Formula  Symmetry  Case  Theory  Remark  Result
AuInSnTe4  I-4  -  r²SCAN+rVV10  -  net moment 0.00 μB per atom
CsAc₂CuTeSe₃  Cmcm  -  DFT-r2SCAN  -  energy of formation -1.75 eV per atom
LaCd₂SbO₆  R3  -  DFT-HSE06  -  volume 13.7 Å³ per atom
BaAlGe  P6̄m2  at: A  PBEsol, harmonic  -  lowest optical phonon at Γ (negative if imaginary) by PBEsol 56 cm⁻¹; highest phonon at Γ without the LO shift by PBEsol 342 cm⁻¹; lowest phonon among the waves that double the cell (negative if imaginary) by PBEsol 10 cm⁻¹; most imaginary phonon (negative, or 0 if there is none) by PBEsol -21 cm⁻¹; top of the phonon spectrum by PBEsol 342 cm⁻¹; lowest phonon at A (negative if imaginary) by PBEsol 10 cm⁻¹
K₂ICl₃  R3̄m  -  DFT-PBE  -  energy of formation -1.40 eV per atom
LiMgSiPN₄  I4̄  -  DFT-HSE06  -  computed band gap 4.96 eV
LuZrGe  P4/nmm  -  linear response in PBEsol  -  electron-phonon coupling λ 0.44
Rh₄Cd₃Sn  Im3̄m  -  anisotropic Eliashberg theory in PBEsol  -  superconducting temperature by anisotropic Eliashberg theory 0.0 K
CsPb2Nb3O10  P4/mmm  -  DFT-r2SCAN  -  density 6.77 g/cm³; energy above competing phases 8 meV/atom; cohesive energy 5.87 eV/atom
ErSc₃O₆  Pc  spin-unpolarized  DFT-r2SCAN  4f levels left out  computed band gap 4.73 eV
BaCd2Pb2  I4/mmm  -  r²SCAN+rVV10  -  energy of formation -0.38 eV per atom
hafnium molybdate  P3̄m1  -  DFT-HSE06  -  computed band gap 4.80 eV
Ge₂TeI₂  R3̄m  -  DFT-r2SCAN  -  hole mass in the heaviest direction 1.05 mₑ; holes' distance to the next band at their edge 1.26 eV; electrons' least distance to the next band, among the states near their edge 0.00 eV; holes' least distance to the next band, among the states near their edge 1.00 eV; mean hole mass within the layers in r2SCAN 0.30 mₑ
Pd₂CuGa  I4/mmm  -  DFT-r2SCAN  -  computed band gap 0.00 eV
KSrNb₂O₆  P4/mmm  -  r²SCAN, for the best-conducting or the mean polarisation  -  energy of the lowest plasmon for the best-conducting or the mean polarisation 1.77 eV
SrTiN2  P4/nmm  -  PBEsol, at 300 K with vibrations  -  volume at 300 K with vibrations by PBEsol 14.36 Å³ per atom